Calculations on the (11-20) surface of Mn2NiAuSb2 (#160) (8.6 Å film) with PBEsol yield a density of states within about 0.2 eV of the Fermi level of 0.435 states/eV per atom and a spin polarisation near the Fermi level of 11.25 %.